Calculated properties

At the HSE06 level, NaTiO4H3 (space group R-3) shows a formation energy per atom of -1.87 eV/atom.
According to r2SCAN, CdHgOSe (space group Pca21) has a formation energy per atom of -0.63 eV/atom.
According to r2SCAN, GaCuBa (space group Pnma) has a formation energy per atom of -0.22 eV/atom.
According to r2SCAN, Hf4Ta2TlB8Bi (space group C2/c) has a formation energy per atom of -0.78 eV/atom.
At the r²SCAN+rVV10 level, Sn7Hf5O24 (space group P1) shows a formation energy per atom of -2.72 eV/atom.
At the r²SCAN+rVV10 level, RbY21Co14Si14Cl14 (space group P-3) shows a formation energy per atom of -1.25 eV/atom.
According to r2SCAN, Zn2EuBa2 (space group I4/mmm) has a formation energy per atom of -0.18 eV/atom.
At the r2SCAN level, Ta3V4C5As3 (space group P3m1) shows a formation energy per atom of -0.57 eV/atom.
At the r2SCAN level, B19 AuTi shows a formation energy per atom of -0.48 eV/atom.
At the PBEsol level, LiMgCu4 (space group F-43m) shows a formation energy per atom of -0.09 eV/atom.
According to HSE06, cadmium metagermanate (space group C2/c) has a formation energy per atom of -1.51 eV/atom.
At the PBEsol level, TcSb2 (space group Pnnm) shows a formation energy per atom of -0.01 eV/atom.
According to r2SCAN, S6O17 (space group P1) has a formation energy per atom of -1.08 eV/atom.
At the r2SCAN level, YScBe7 (space group R-3m) shows a formation energy per atom of -0.11 eV/atom.
According to r2SCAN, PaCaSb2 (space group R-3m) has a formation energy per atom of -0.95 eV/atom.
According to r2SCAN, Rh8CsSb5 (space group P4/mmm) has a formation energy per atom of -0.42 eV/atom.